First-principles data

At the r²SCAN level, Ag2Te in Pmmn shows an enthalpy of formation of -0.09 eV/atom. Experiment gives Ag2Te (monoclinic, P21/c) a formation enthalpy of -36 kJ/mol, or -0.124 eV/atom (298 K).
At the r2SCAN+rVV10 level, VBa3BS7 in #62 shows an enthalpy of formation of -1.71 eV/atom.